Fe4Pt4AlGa in P2/m by LDA (remark: doubtful: it includes the strain energy of another functional's geometry) → formation energy referenced to the C2/m phases of Fe2Pt2Al and Fe2Pt2Ga -1.411 meV/atom